| formula | system | functional | remark | ground-state spin multiplicity |
|---|---|---|---|---|
| gaseous Ir(CH3NC(CH2)NCH3)(CO)2 | - | ωB97M-V//ωB97X-D3(BJ) | - | 2 |
| gaseous Co(NH2)2Cl2 | - | ωB97M-V//ωB97X-D3(BJ) | a ground state's spin is unsure | 6 |
| gaseous Ir(NH2)2F4 | - | ωB97M-V//ωB97X-D3(BJ) | - | 4 |
| gaseous W(CO)4(thf)⁻ | anion of: tetracarbonyl(tetrahydrofuran)tungsten | ωB97M-V//ωB97X-D3(BJ) | - | 2 |
| gaseous Ru(NH2)F4 | - | ωB97M-V//ωB97X-D3(BJ) | - | 2 |
| gaseous Mo(NH2NH)(OH)Cl3 | - | ωB97M-V//ωB97X-D3(BJ) | - | 2 |
| gaseous Mn(CH3S)Cp | - | ωB97M-V//ωB97X-D3(BJ) | - | 6 |
| gaseous Cr(CO)5(N2)⁻ | in loosely held pieces, anion of: pentacarbonyl(dinitrogen)chromium | ωB97M-V//ωB97X-D3(BJ) | - | 2 |
| gaseous Ru(acac)2(cod)⁻ | anion of: bis(acetylacetonato)(1,5-cyclooctadiene)ruthenium | ωB97M-V//ωB97X-D3(BJ) | - | 2 |
| gaseous Rh(CH3)4F2 | - | ωB97M-V//ωB97X-D3(BJ) | a species has a lower, rearranged form | 2 |
| gaseous Co(NH2)(iPr-amd)⁻ | anion of: amido(N,N'-diisopropylacetamidinato)cobalt | ωB97M-V//ωB97X-D3(BJ) | - | 3 |
| gaseous RuH(hfac)(CO)2⁺ | cation of: dicarbonyl(hexafluoroacetylacetonato)hydridoruthenium | ωB97M-V//ωB97X-D3(BJ) | - | 2 |